HSE06 + Boltzmann transport with a constant relaxation time run on orthorhombic ZrIrSi (zirconium iridium silicide) (Pnma, No. 62), r2SCAN-optimized geometry with lattice parameters b < a < c (remark: the same calculation in r2SCAN missed its lab check on Hall coefficients for a constant mean free path; the mean Hall coefficient's sign depends on the scattering that is assumed) finished: ordinary RH (B ∥ a, B → 0, 295 K) = -0.308 ×10⁻¹⁰ m³/C, 295 K ordinary Hall coeff. (low field, B along b, − for electrons, + for holes) = 1.21 ×10⁻¹⁰ m³/C, low-field ordinary Hall coeff. (295 K, B ∥ c, n-type negative) = -2.76 ×10⁻¹⁰ m³/C, 295 K ordinary Hall coeff. (low field, avg. over directions, − for electrons, + for holes) = -0.620 ×10⁻¹⁰ m³/C
LAK + Boltzmann transport with a constant mean free path run on hexagonal ScRuP (scandium ruthenium phosphide) (P-62m, No. 189), cell and coordinates from the r²SCAN meta-GGA (remark: the same calculation in r2SCAN missed its lab check; so anisotropic that a polycrystal's value can lie far from the mean) finished: ordinary RH (B ∥ a, B → 0, 295 K) = -3.54 ×10⁻¹⁰ m³/C, low-field ordinary Hall coeff. (295 K, B ∥ c, n-type negative) = 58.5 ×10⁻¹⁰ m³/C, 295 K ordinary Hall coeff. (low field, avg. over directions, − for electrons, + for holes) = 17.1 ×10⁻¹⁰ m³/C
r2SCAN + Boltzmann transport with a constant mean free path run on B2 AuCd, cell and coordinates from the r²SCAN meta-GGA (remark: this method missed its lab check; the lattice has imaginary phonons at 295 K in one or more functionals; the mean Hall coefficient's sign depends on the scattering that is assumed) finished: ordinary Hall coefficient for ωcτ ≪ 1 at 295 K (RH < 0 for electrons) = 0.412 ×10⁻¹⁰ m³/C
r2SCAN + Boltzmann transport with a constant relaxation time run on SrSn (Cmcm), r2SCAN structure, axes c < a < b (remark: this method missed its lab check on Hall coefficients for a constant mean free path; the mean Hall coefficient's sign depends on the scattering that is assumed; so anisotropic that a polycrystal's value can lie far from the mean) finished: ordinary RH (B ∥ a, B → 0, 295 K) = -9.23 ×10⁻¹⁰ m³/C, 295 K ordinary Hall coeff. (low field, B along b, − for electrons, + for holes) = 14.4 ×10⁻¹⁰ m³/C, low-field ordinary Hall coeff. (295 K, B ∥ c, n-type negative) = 2.14 ×10⁻¹⁰ m³/C, 295 K ordinary Hall coeff. (low field, avg. over directions, − for electrons, + for holes) = 2.44 ×10⁻¹⁰ m³/C
LAK + Boltzmann transport with a constant mean free path run on tetragonal Mg2Ir5B2As (P4/mbm, No. 127), cell and coordinates from the r²SCAN meta-GGA (remark: the same calculation in r2SCAN missed its lab check; may not be converged; so anisotropic that a polycrystal's value can lie far from the mean) finished: ordinary RH (B ∥ a, B → 0, 295 K) = 2.16 ×10⁻¹⁰ m³/C, low-field ordinary Hall coeff. (295 K, B ∥ c, n-type negative) = -3.96 ×10⁻¹⁰ m³/C, 295 K ordinary Hall coeff. (low field, avg. over directions, − for electrons, + for holes) = 0.121 ×10⁻¹⁰ m³/C
PBEsol + Boltzmann transport with a constant relaxation time run on hexagonal Ca-Hg compound CaHg2 (P6/mmm, No. 191), cell and coordinates from the r²SCAN meta-GGA (remark: the same calculation in r2SCAN missed its lab check on Hall coefficients for a constant mean free path) finished: ordinary RH (B ∥ a, B → 0, 295 K) = 1.23 ×10⁻¹⁰ m³/C, low-field ordinary Hall coeff. (295 K, B ∥ c, n-type negative) = 14.2 ×10⁻¹⁰ m³/C, 295 K ordinary Hall coeff. (low field, avg. over directions, − for electrons, + for holes) = 5.54 ×10⁻¹⁰ m³/C
PBEsol + Boltzmann transport with a constant relaxation time run on half-Heusler HfRuSb, cell and coordinates from the r²SCAN meta-GGA (remark: the same calculation in r2SCAN missed its lab check on Hall coefficients for a constant mean free path) finished: ordinary Hall coefficient for ωcτ ≪ 1 at 295 K (RH < 0 for electrons) = 2.50 ×10⁻¹⁰ m³/C
HSE06 + Boltzmann transport with a constant relaxation time run on orthorhombic Hf3AlN (hafnium aluminum nitride) (Cmcm, No. 63), r2SCAN-relaxed structure, a < c < b (remark: the same calculation in r2SCAN missed its lab check on Hall coefficients for a constant mean free path; so anisotropic that a polycrystal's value can lie far from the mean) finished: ordinary RH (B ∥ a, B → 0, 295 K) = 17.1 ×10⁻¹⁰ m³/C, 295 K ordinary Hall coeff. (low field, B along b, − for electrons, + for holes) = 0.577 ×10⁻¹⁰ m³/C, low-field ordinary Hall coeff. (295 K, B ∥ c, n-type negative) = -2.63 ×10⁻¹⁰ m³/C, 295 K ordinary Hall coeff. (low field, avg. over directions, − for electrons, + for holes) = 5.02 ×10⁻¹⁰ m³/C
RPBE + Boltzmann transport with electron-phonon scattering run on cubic Li-Pd-Sn compound LiPd2Sn (Fm-3m, No. 225) (remark: the same calculation in r2SCAN missed its lab check on Hall coefficients for a constant mean free path; the lattice has imaginary phonons at 295 K in one or more functionals) finished: ordinary Hall coefficient for ωcτ ≪ 1 at 295 K (RH < 0 for electrons) = 0.383 ×10⁻¹⁰ m³/C, phonon-limited μH(295 K) = 3.8 cm²/(V s)
r2SCAN + SOC + Boltzmann transport with a constant relaxation time run on hexagonal Hf-Mo compound HfMo2 (P63/mmc, No. 194), cell and coordinates from the r²SCAN meta-GGA (remark: the same calculation in r2SCAN missed its lab check on Hall coefficients for a constant mean free path) finished: ordinary RH (B ∥ a, B → 0, 295 K) = -0.609 ×10⁻¹⁰ m³/C, low-field ordinary Hall coeff. (295 K, B ∥ c, n-type negative) = 5.23 ×10⁻¹⁰ m³/C, 295 K ordinary Hall coeff. (low field, avg. over directions, − for electrons, + for holes) = 1.34 ×10⁻¹⁰ m³/C
LAK + Boltzmann transport with a constant relaxation time run on cubic Y-Ru-Ga compound YRuGa3 (Pm-3m, No. 221), cell and coordinates from the r²SCAN meta-GGA (remark: the same calculation in r2SCAN missed its lab check on Hall coefficients for a constant mean free path; the mean Hall coefficient's sign depends on the scattering that is assumed) finished: ordinary Hall coefficient for ωcτ ≪ 1 at 295 K (RH < 0 for electrons) = -0.849 ×10⁻¹⁰ m³/C
r2SCAN + SOC + Boltzmann transport with a constant mean free path run on cubic Sr-Tl compound SrTl (Pm-3m, No. 221), cell and coordinates from the r²SCAN meta-GGA (remark: the same calculation in r2SCAN missed its lab check) finished: ordinary Hall coefficient for ωcτ ≪ 1 at 295 K (RH < 0 for electrons) = 0.146 ×10⁻¹⁰ m³/C
HSE06 + Boltzmann transport with a constant relaxation time run on AuCu3-type YPt3, cell and coordinates from the r²SCAN meta-GGA (remark: the same calculation in r2SCAN missed its lab check on Hall coefficients for a constant mean free path) finished: ordinary Hall coefficient for ωcτ ≪ 1 at 295 K (RH < 0 for electrons) = 2.03 ×10⁻¹⁰ m³/C
HSE06 + Boltzmann transport with a constant mean free path run on monoclinic Rh-Bi compound RhBi2 (P21/c, No. 14), r2SCAN-optimized geometry with lattice parameters b < a < c (remark: the same calculation in r2SCAN missed its lab check; so anisotropic that a polycrystal's value can lie far from the mean) finished: 295 K ordinary Hall coeff. (low field, avg. over directions, − for electrons, + for holes) = -18.2 ×10⁻¹⁰ m³/C
r2SCAN + SOC + Boltzmann transport with a constant mean free path run on orthorhombic Zr-Cu-Sn compound ZrCuSn (Pnma, No. 62), r2SCAN-optimized geometry with lattice parameters b < a < c (remark: the same calculation in r2SCAN missed its lab check; so anisotropic that a polycrystal's value can lie far from the mean) finished: ordinary RH (B ∥ a, B → 0, 295 K) = 15.2 ×10⁻¹⁰ m³/C, 295 K ordinary Hall coeff. (low field, B along b, − for electrons, + for holes) = 4.27 ×10⁻¹⁰ m³/C, low-field ordinary Hall coeff. (295 K, B ∥ c, n-type negative) = -2.81 ×10⁻¹⁰ m³/C, 295 K ordinary Hall coeff. (low field, avg. over directions, − for electrons, + for holes) = 5.55 ×10⁻¹⁰ m³/C
r2SCAN + Boltzmann transport with a constant relaxation time run on tetragonal LaCo2B2 (lanthanum cobalt boride) (I4/mmm, No. 139), cell and coordinates from the r²SCAN meta-GGA (remark: this method missed its lab check on Hall coefficients for a constant mean free path) finished: ordinary RH (B ∥ a, B → 0, 295 K) = 0.102 ×10⁻¹⁰ m³/C, low-field ordinary Hall coeff. (295 K, B ∥ c, n-type negative) = 4.34 ×10⁻¹⁰ m³/C, 295 K ordinary Hall coeff. (low field, avg. over directions, − for electrons, + for holes) = 1.52 ×10⁻¹⁰ m³/C
r2SCAN + Boltzmann transport with a constant relaxation time run on cubic SrPtSi (strontium platinum silicide) (P213, No. 198), cell and coordinates from the r²SCAN meta-GGA (remark: this method missed its lab check on Hall coefficients for a constant mean free path) finished: ordinary Hall coefficient for ωcτ ≪ 1 at 295 K (RH < 0 for electrons) = 11.8 ×10⁻¹⁰ m³/C
LAK + Boltzmann transport with a constant relaxation time run on tetragonal In-Bi compound In5Bi3 (I4/mcm, No. 140), cell and coordinates from the r²SCAN meta-GGA (remark: the same calculation in r2SCAN missed its lab check on Hall coefficients for a constant mean free path; without dispersion, so weakly bound layers or chains may lie too far apart; a component's sign depends on the scattering that is assumed; may not be converged) finished: ordinary RH (B ∥ a, B → 0, 295 K) = -6.44 ×10⁻¹⁰ m³/C, low-field ordinary Hall coeff. (295 K, B ∥ c, n-type negative) = 0.798 ×10⁻¹⁰ m³/C, 295 K ordinary Hall coeff. (low field, avg. over directions, − for electrons, + for holes) = -4.03 ×10⁻¹⁰ m³/C
HSE06 + Boltzmann transport with a constant mean free path run on orthorhombic Hf2Ni3Si4 (hafnium nickel silicide) (Cmce, No. 64), r2SCAN-relaxed structure, a < c < b (remark: the same calculation in r2SCAN missed its lab check; a component's sign depends on the scattering that is assumed; so anisotropic that a polycrystal's value can lie far from the mean) finished: ordinary RH (B ∥ a, B → 0, 295 K) = 10.2 ×10⁻¹⁰ m³/C, 295 K ordinary Hall coeff. (low field, B along b, − for electrons, + for holes) = 2.09 ×10⁻¹⁰ m³/C, low-field ordinary Hall coeff. (295 K, B ∥ c, n-type negative) = -0.331 ×10⁻¹⁰ m³/C, 295 K ordinary Hall coeff. (low field, avg. over directions, − for electrons, + for holes) = 4.00 ×10⁻¹⁰ m³/C
r2SCAN + Boltzmann transport with a constant relaxation time run on orthorhombic La-Ni-In compound La2Ni2In (Pbam, No. 55), after r2SCAN structural relaxation, unit cell with c < a < b (remark: this method missed its lab check on Hall coefficients for a constant mean free path; so anisotropic that a polycrystal's value can lie far from the mean) finished: ordinary RH (B ∥ a, B → 0, 295 K) = 0.396 ×10⁻¹⁰ m³/C, 295 K ordinary Hall coeff. (low field, B along b, − for electrons, + for holes) = -1.83 ×10⁻¹⁰ m³/C, low-field ordinary Hall coeff. (295 K, B ∥ c, n-type negative) = -12.9 ×10⁻¹⁰ m³/C, 295 K ordinary Hall coeff. (low field, avg. over directions, − for electrons, + for holes) = -4.77 ×10⁻¹⁰ m³/C
r2SCAN + SOC + Boltzmann transport with a constant mean free path run on cubic Sc-Ni-In compound ScNi2In (Fm-3m, No. 225), cell and coordinates from the r²SCAN meta-GGA (remark: the same calculation in r2SCAN missed its lab check) finished: ordinary Hall coefficient for ωcτ ≪ 1 at 295 K (RH < 0 for electrons) = 1.02 ×10⁻¹⁰ m³/C
HSE06 + Boltzmann transport with a constant mean free path run on orthorhombic La-Ni compound La2Ni3 (Cmce, No. 64), r2SCAN-relaxed structure, a < c < b (remark: the same calculation in r2SCAN missed its lab check; the mean Hall coefficient's sign depends on the scattering that is assumed) finished: ordinary RH (B ∥ a, B → 0, 295 K) = -0.959 ×10⁻¹⁰ m³/C, 295 K ordinary Hall coeff. (low field, B along b, − for electrons, + for holes) = 2.58 ×10⁻¹⁰ m³/C, low-field ordinary Hall coeff. (295 K, B ∥ c, n-type negative) = -2.03 ×10⁻¹⁰ m³/C, 295 K ordinary Hall coeff. (low field, avg. over directions, − for electrons, + for holes) = -0.137 ×10⁻¹⁰ m³/C
r2SCAN + Boltzmann transport with electron-phonon scattering run on tetragonal Hf2Ge (hafnium germanide) (I4/mcm, No. 140) (remark: this method missed its lab check on Hall coefficients for a constant mean free path; so anisotropic that a polycrystal's value can lie far from the mean) finished: ordinary RH (B ∥ a, B → 0, 295 K) = 3.41 ×10⁻¹⁰ m³/C, low-field ordinary Hall coeff. (295 K, B ∥ c, n-type negative) = 23.6 ×10⁻¹⁰ m³/C, 295 K ordinary Hall coeff. (low field, avg. over directions, − for electrons, + for holes) = 10.1 ×10⁻¹⁰ m³/C, phonon-limited Hall mobility at 295 K from direction-averaged transport coefficients = 43 cm²/(V s)
r2SCAN + SOC + Boltzmann transport with a constant mean free path run on Li2Ga (Cmcm), r2SCAN structure, axes c < a < b (remark: the same calculation in r2SCAN missed its lab check; a component's sign depends on the scattering that is assumed) finished: ordinary RH (B ∥ a, B → 0, 295 K) = 3.00 ×10⁻¹⁰ m³/C, 295 K ordinary Hall coeff. (low field, B along b, − for electrons, + for holes) = 1.23 ×10⁻¹⁰ m³/C, low-field ordinary Hall coeff. (295 K, B ∥ c, n-type negative) = -0.255 ×10⁻¹⁰ m³/C, 295 K ordinary Hall coeff. (low field, avg. over directions, − for electrons, + for holes) = 1.32 ×10⁻¹⁰ m³/C